Simulation summary

When TaRu5 (space group Cmmm) is calculated with r²SCAN, the free-carrier plasma frequency is 5.75 eV, the vF,rms is 4.47 ×10⁵ m/s, the electrical resistivity times electron MFP is 7.20 ×10⁻¹⁶ Ω m², the lowest plasma frequency ωp is 4.82 eV, the maximum Drude plasma frequency is 6.34 eV and the resistivity–mean free path product along the best axis is 6.07 ×10⁻¹⁶ Ω m².
When CaCu (space group P63/mmc) is calculated with r2SCAN+rVV10, the free-carrier plasma frequency is 4.66 eV, the vF,rms is 6.49 ×10⁵ m/s, the electrical resistivity times electron MFP is 15.5 ×10⁻¹⁶ Ω m², the lowest plasma frequency ωp is 4.35 eV, the maximum Drude plasma frequency is 4.81 eV and the resistivity–mean free path product along the best axis is 14.7 ×10⁻¹⁶ Ω m².
We ran r²SCAN on Fe6GaB2 (space group Immm) and found that its free-carrier plasma frequency is 3.05 eV, its vF,rms is 2.83 ×10⁵ m/s, its electrical resistivity times electron MFP is 18.2 ×10⁻¹⁶ Ω m², its lowest plasma frequency ωp is 2.91 eV, its maximum Drude plasma frequency is 3.22 eV and its resistivity–mean free path product along the best axis is 16.5 ×10⁻¹⁶ Ω m².
When Ti4Al (space group Imma) is calculated with r²SCAN, the free-carrier plasma frequency is 1.42 eV, the vF,rms is 1.46 ×10⁵ m/s, the electrical resistivity times electron MFP is 38.7 ×10⁻¹⁶ Ω m², the lowest plasma frequency ωp is 0.73 eV, the maximum Drude plasma frequency is 1.90 eV and the resistivity–mean free path product along the best axis is 23.0 ×10⁻¹⁶ Ω m².
We ran r²SCAN on Ru2ZnSi (space group Cmcm) and found that its free-carrier plasma frequency is 4.59 eV, its vF,rms is 5.03 ×10⁵ m/s, its electrical resistivity times electron MFP is 13.3 ×10⁻¹⁶ Ω m², its lowest plasma frequency ωp is 2.62 eV, its maximum Drude plasma frequency is 5.75 eV and its resistivity–mean free path product along the best axis is 8.53 ×10⁻¹⁶ Ω m².
We ran r²SCAN on Ti4GaP (space group P4/mcc) and found that its free-carrier plasma frequency is 2.89 eV, its vF,rms is 3.26 ×10⁵ m/s, its electrical resistivity times electron MFP is 21.2 ×10⁻¹⁶ Ω m², its lowest plasma frequency ωp is 2.27 eV, its maximum Drude plasma frequency is 3.84 eV and its resistivity–mean free path product along the best axis is 13.0 ×10⁻¹⁶ Ω m².
We ran r²SCAN on Th3Co3Sb4 (space group I-43d) and found that its free-carrier plasma frequency is 0.94 eV, its vF,rms is 0.95 ×10⁵ m/s, its electrical resistivity times electron MFP is 57.8 ×10⁻¹⁶ Ω m² and its transport spin polarization is -100 %.
We ran r²SCAN on Sc12Co6Ge (space group Im-3) and found that its free-carrier plasma frequency is 1.30 eV, its vF,rms is 1.75 ×10⁵ m/s, its electrical resistivity times electron MFP is 54.5 ×10⁻¹⁶ Ω m² and its transport spin polarization is 16 %.